cubic perovskite thallium manganese chloride, neutral thallium monovacancy, calculated in a cell of 30 atoms / r2SCAN+rVV10 (remark: doubtful) / total spin magnetic moment of the cell: 0.013 μB / largest atomic spin magnetic moment: 4.436 μB
In5Ga2P4As3 [Cm], neutral As vacancy (site 3 of 3), 42-atom cell / DFT-LDA (remark: doubtful: the moment doesn't fit the electron count, so bands are partly filled on this k-mesh) / total spin magnetic moment of the cell: 0.552 μB / largest atomic spin magnetic moment: 0.111 μB
HoOH [F-43m, #216], nitrogen-for-oxygen substitution, 25% N doping / r2SCAN+SOC (remark: doubtful) / total spin magnetic moment of the cell: 14.82 μB / largest atomic spin magnetic moment: 3.792 μB / max. abs. orbital moment on a single atom: 0.971 μB
RbKAuP (rubidium potassium gold phosphide) [Amm2, #38], carbon-for-phosphorus substitution (4-fold site), 1/8 substitution / vdW-DF2 / total spin magnetic moment of the cell: 1 μB / largest atomic spin magnetic moment: 0.410 μB
Sr2Cu3O5 [Cmmm], Co substituting for Cu (site 1 of 2), 1 in 12 / HISS (remark: doubtful: the run may have ended in a false, metastable or unconverged electronic or spin state) / total spin magnetic moment of the cell: 8 μB
Zr2Hf2S7Se [P3m1, #156], phosphorus-for-sulfur substitution (site 1 of 7), 1/28 substitution / DFT-LDA (remark: doubtful) / total spin magnetic moment of the cell: 0.004 μB / largest atomic spin magnetic moment: 0.001 μB
ordered Sn0.5Ge0.5N [Ima2, #46], bismuth-for-tin substitution, 1/8 substitution / MS0 (remark: doubtful) / total spin magnetic moment of the cell: 0.168 μB / largest atomic spin magnetic moment: 0.025 μB
AgBC4N4 (silver tetracyanoborate) [P-43m, #215], nickel-for-nitrogen substitution, 1/16 substitution / r2SCAN+rVV10 / total spin magnetic moment of the cell: 1 μB / largest atomic spin magnetic moment: 0.354 μB
fergusonite LuNbO4 [C2/c], Br substituting for O (4-fold site), 1 in 16 / r2SCAN meta-GGA / total spin magnetic moment of the cell: 1 μB / largest atomic spin magnetic moment: 0.447 μB
Li2MgI4 (lithium magnesium iodide) [Cmmm, #65], neutral iodine antisite on the magnesium site, calculated in a cell of 42 atoms / MS-B86bl / total spin magnetic moment of the cell: 3.001 μB / largest atomic spin magnetic moment: 0.920 μB
LiMnPO4 (LMP) [Cmcm, #63], neutral phosphorus monovacancy, calculated in a cell of 28 atoms / r2SCAN meta-GGA (remark: not the ground state) / total spin magnetic moment of the cell: 15 μB / largest atomic spin magnetic moment: 3.335 μB
ordered Cd0.5Zn0.5Te [P3m1, #156], vanadium-for-zinc substitution, 1/9 substitution / r2SCAN+rVV10 / total spin magnetic moment of the cell: 3 μB / largest atomic spin magnetic moment: 2.685 μB
SrNi4O8 [R-3m], Mg substituting for Ni (site 1 of 2), 25% Mg / HSE03 / total spin magnetic moment of the cell: 0.000 μB / largest atomic spin magnetic moment: 0.000 μB
NbAg3Se2Te2 [Cmm2, #35], neutral interstitial niobium, calculated in a cell of 32 atoms / r2SCAN meta-GGA / total spin magnetic moment of the cell: 1 μB / largest atomic spin magnetic moment: 0.572 μB
SrCaAl4O8 (strontium calcium aluminum oxide) [Imm2, #44], nitrogen-for-oxygen substitution (site 1 of 3), 1/24 substitution / r2SCAN+D3(BJ) / total spin magnetic moment of the cell: 1 μB / largest atomic spin magnetic moment: 0.637 μB
InAl2N3 (indium aluminum nitride) [R3, #146], neutral aluminum monovacancy (site 2 of 2), calculated in a cell of 24 atoms / PBEsol+SOC / total spin magnetic moment of the cell: 2.995 μB / largest atomic spin magnetic moment: 0.510 μB / max. abs. orbital moment on a single atom: 0.002 μB
Ga3AlN4 [I-42m], neutral N vacancy, 32-atom cell / HLE17 (remark: doubtful) / total spin magnetic moment of the cell: 0.273 μB / largest atomic spin magnetic moment: 0.074 μB
KNa2BiBr6 [R3], neutral Na vacancy (site 2 of 2), 30-atom cell / DFT (PBEsol) / total spin magnetic moment of the cell: 1 μB / largest atomic spin magnetic moment: 0.088 μB
MoI3 (molybdenum triiodide) [Pmmn, #59], tellurium-for-iodine substitution (site 2 of 4), 1/24 substitution / r2SCAN+rVV10 / total spin magnetic moment of the cell: 1 μB
KAgF4 (potassium tetrafluoroargentate(III)) [I4/mcm, #140], cadmium-for-silver substitution, 1/4 substitution / r2SCAN+D4 / total spin magnetic moment of the cell: 1 μB / largest atomic spin magnetic moment: 0.234 μB
Ca5P3H [P63/mcm], neutral Ca interstitial, 36-atom cell / DFT (PBEsol) (remark: doubtful: the moment doesn't fit the electron count, so bands are partly filled on this k-mesh) / total spin magnetic moment of the cell: 1.127 μB / largest atomic spin magnetic moment: 0.084 μB
orthorhombic perovskite SZO [Pnma, #62], molybdenum-for-zirconium substitution, 12.5% Mo doping / r2SCAN meta-GGA / total spin magnetic moment of the cell: 2 μB
tetragonal zinc orthotitanate, manganese-for-zinc substitution (4-fold site), 1/8 substitution / r2SCAN meta-GGA / total spin magnetic moment of the cell: 5 μB / largest atomic spin magnetic moment: 4.140 μB
1T-platinum(IV) sulfide [P-3m1, #164], antimony-for-sulfur substitution, 1/18 substitution / rVV10 (remark: doubtful) / total spin magnetic moment of the cell: 0.382 μB / largest atomic spin magnetic moment: 0.046 μB
tetragonal rutile stannic oxide, sodium-for-tin substitution, 25% Na doping / DFT (PBEsol) / total spin magnetic moment of the cell: 3 μB / largest atomic spin magnetic moment: 0.693 μB
KTeOF3 [P21, #4], neutral fluorine monovacancy (site 1 of 3), calculated in a cell of 24 atoms / r2SCAN+D4 / total spin magnetic moment of the cell: 1 μB / largest atomic spin magnetic moment: 0.127 μB
LiC2HO2 [P-1, #2], arsenic-for-oxygen substitution (site 2 of 2), 1/16 substitution / DFT (PBEsol) (remark: doubtful: the cell isn't fully relaxed) / total spin magnetic moment of the cell: 1 μB / largest atomic spin magnetic moment: 0.237 μB
Cd4HgZnSe6 (cadmium mercury zinc selenide) [P3m1, #156], silver-for-cadmium substitution (site 3 of 4), 1/16 substitution / DFT (PBEsol) (remark: doubtful: the moment doesn't fit the electron count, so bands are partly filled on this k-mesh) / total spin magnetic moment of the cell: 0.553 μB / largest atomic spin magnetic moment: 0.066 μB
Bi2Ge3O9 [P63/m], As substituting for O (next to 1 Ge), 1 in 18 / r2SCAN+D3(BJ)-ATM / total spin magnetic moment of the cell: 1 μB / largest atomic spin magnetic moment: 0.386 μB
Ca2SrTeO6 [R-3, #148], neutral strontium monovacancy, calculated in a cell of 40 atoms / DFT-LDA / total spin magnetic moment of the cell: 0.002 μB / largest atomic spin magnetic moment: 0.000 μB
Ca-Mg-Y compound CaMg8Y3 [P3m1, #156], titanium-for-yttrium substitution (next to 3 Ca, 12 Mg and 1 Y), 1/9 substitution / r2SCAN+D3(BJ)-ATM (remark: doubtful) / total spin magnetic moment of the cell: 2.093 μB
B-type Sc2O3 [C2/m], Pd substituting for Sc (site 3 of 3), 1 in 12 / TM / total spin magnetic moment of the cell: 1 μB / largest atomic spin magnetic moment: 0.570 μB